Computed values

Task: estimate the DD-RSH-CAM with spin-orbit coupling result for Cd2 Mg2 Se3 Te1 (space group C2).
Answer: theoretical E$_g$ 2.8 eV

Q: What does perturbation theory (r2SCAN) give for the strontium tin telluride SrSn$_3$Te$_4$ (space group R$\bar{3}$m) (temperature: 600, bands: hse06, carriers: holes, doping: 19)?
A: The electronic relative permittivity ε$_{el}$ provided to AMSET is 19.5.

Task: estimate the r2SCAN+rVV10 result for the barium bismuth oxide Ba$_6$Bi$_3$O$_2$ (space group I4/mmm).
Answer: ρλ figure of merit 55.6 10⁻¹⁶ Ω m², resistivity–mean free path product along the most favorable axis 37.5 10⁻¹⁶ Ω m² and current spin polarization (I$_{maj}$ − I$_{min}$)/(I$_{maj}$ + I$_{min}$) 0.00 %

Task: estimate the r2SCAN+rVV10 result for the (101) face of LaAu$_3$In$_4$ intermetallic (space group P4/mmm).
Answer: surface energy per unit area 1.1 J m-2

Q: What does r2SCANh give for Hf2 N2 O1 (space group P1)?
A: The high-frequency dielectric constant ε$_∞$ is 6.12, the minimum optical phonon frequency at q = 0 is 98 1/cm and the highest optical phonon frequency for q → 0 including the nonanalytic term is 812 1/cm.

Task: estimate the r2SCAN+rVV10 result for the (110) face of bismuth scandium oxide BiScO$_4$ (space group P2/c).
Answer: surface energy per unit area 1.2 J m-2

Q: What does r2SCAN give for Sc3TaOs4 (space group Im-3m)?
A: The shear modulus is 103 GPa and the elastic modulus is 266 GPa.

Q: What does r2SCAN give for the (10$\bar{1}$) face of sodium gadolinium telluride NaGd$_2$Te$_3$ (space group C2/m)?
A: The surface energy per unit area is 0.4 J m-2.

Q: What does r2SCAN+rVV10 give for the (112) face of ordered Ag$_2$Te$_{0.5}$Se$_{2.5}$ (space group I4/m)?
A: The workfunction is 5.2 eV.

Task: estimate the r2SCAN, from the optical spectrum result for the hafnium osmium silicide HfOsSi (space group Ima2).
Answer: plasma frequency ω$_p$ of the free electrons 2.49 eV

Q: What does r2SCAN+rVV10, without spin-orbit coupling, over all directions give for the zirconium tin fluoride ZrSnF$_6$ (space group P2/c)?
A: The average electron effective mass is 1.48 mₑ.

Q: What does r2SCAN give for Zn4TeS3 (space group R3m)?
A: The E$_f$ is -0.8 eV/atom.